DFT results

Sc2RuZn2 (101) (I4/mmm, #139), 9.4 Å film | DFT-HSE06 (remark: doubtful) | electronic density of states near the Fermi level (within about 0.2 eV): 0.233 states/eV per atom
FeCo8Ni3 (10-10) (P-31m, #162), 11.1 Å film | r2SCAN+rVV10 | electronic density of states near the Fermi level (within about 0.2 eV): 0.803 states/eV per atom | spin polarization around the Fermi energy: -67.60 % | maximum local spin moment: 2.891 μ_B
RuZn2Si, (10-10) film, about 10 Å thick (on the ordered crystal's own axes), with Co for the outermost Ru | DFT (LDA) (remark: doubtful) | electronic density of states near the Fermi level (within about 0.2 eV): 0.431 states/eV per atom
RhPt4Al5 (101) (P4/m, #83), 11.3 Å film | DFT-PBEsol | electronic density of states near the Fermi level (within about 0.2 eV): 0.429 states/eV per atom
Heusler YCu2In (110) (Fm-3m, #225), 4.6 Å film | HISS (remark: doubtful) | electronic density of states near the Fermi level (within about 0.2 eV): 0.428 states/eV per atom
TiNbSi (10-10) (P-62m, #189), 11.7 Å film | DFT-r2SCAN | electronic density of states near the Fermi level (within about 0.2 eV): 0.756 states/eV per atom
Hf2Ti4In3 (100) (C2/m, #12), 20.7 Å film | r2SCAN+D3(BJ) | electronic density of states near the Fermi level (within about 0.2 eV): 0.831 states/eV per atom
Ir3Co (100) (Imm2, #44), 4.0 Å film | HSE12s | electronic density of states near the Fermi level (within about 0.2 eV): 0.381 states/eV per atom | spin polarization around the Fermi energy: 23.82 % | maximum local spin moment: 2.618 μ_B
ThRuSi3 (I4mm, #107) | DFT-PBEsol | electronic density of states near the Fermi level (within about 0.2 eV): 0.384 states/eV per atom
TaCoNiAl (110) (F-43m, #216), 4.2 Å film | DFT-PBEsol | electronic density of states near the Fermi level (within about 0.2 eV): 1.161 states/eV per atom
CeZn2Al2 (100) (I4/mmm, #139), 6.2 Å film | DFT-PBEsol (remark: doubtful) | electronic density of states near the Fermi level (within about 0.2 eV): 2.104 states/eV per atom | spin polarization around the Fermi energy: 31.47 % | maximum local spin moment: 0.803 μ_B
CoNiCu3Al5 (P4mm) | DFT-r2SCAN | electronic density of states near the Fermi level (within about 0.2 eV): 0.184 states/eV per atom | spin polarization around the Fermi energy: 12.96 % | maximum local spin moment: 0.870 μ_B
Ba6PN2 (010) (C2/m, #12), 6.2 Å film | TM | electronic density of states near the Fermi level (within about 0.2 eV): 0.556 states/eV per atom
Co3Ni (Pmmn) | DFT-PBEsol | electronic density of states near the Fermi level (within about 0.2 eV): 0.696 states/eV per atom | spin polarization around the Fermi energy: -54.20 % | modulus of rigidity (Hill average): 125.1 GPa | Hill Young's modulus EH: 320.5 GPa | maximum local spin moment: 1.673 μ_B | Poisson's ratio νH in the Hill approximation: 0.281
HfTi2Se (Cmcm), (110) surface, 9.9 Å film | MS-PBEl | electronic density of states near the Fermi level (within about 0.2 eV): 0.710 states/eV per atom
SmAu2Si2 (I4/mmm, #139) | DFT-PBEsol | electronic density of states near the Fermi level (within about 0.2 eV): 2.096 states/eV per atom | spin polarization around the Fermi energy: 86.65 % | maximum local spin moment: 5.564 μ_B
MnFeAl2 (110) (Cmcm, #63), 12.2 Å film | DFT-PBEsol | electronic density of states near the Fermi level (within about 0.2 eV): 0.791 states/eV per atom | spin polarization around the Fermi energy: -43.01 % | maximum local spin moment: 2.830 μ_B
CoAsS (010) (Pmn21, #31), 13.6 Å film | vdW-DF2 | electronic density of states near the Fermi level (within about 0.2 eV): 0.210 states/eV per atom
BaAg5Zn2 (010) (Immm, #71), 3.8 Å film | DFT-HSE06 (remark: doubtful) | electronic density of states near the Fermi level (within about 0.2 eV): 0.559 states/eV per atom
YSc8 (I4/mmm) | MS1 | electronic density of states near the Fermi level (within about 0.2 eV): 1.909 states/eV per atom
Ti3CuAl2 (001) (P2/m, #10), 13.7 Å film | DFT-PBEsol | electronic density of states near the Fermi level (within about 0.2 eV): 1.153 states/eV per atom
MgLaIr2Ge2 (P-3m1, #164) | rMS-RPBEl | electronic density of states near the Fermi level (within about 0.2 eV): 0.653 states/eV per atom
Hf2Sn (001) (I4/mmm, #139), 9.6 Å film | mBEEF | electronic density of states near the Fermi level (within about 0.2 eV): 1.375 states/eV per atom
BaZn2Sb2 (P-3m1, #164) | DFT (LDA) | electronic density of states near the Fermi level (within about 0.2 eV): 0.058 states/eV per atom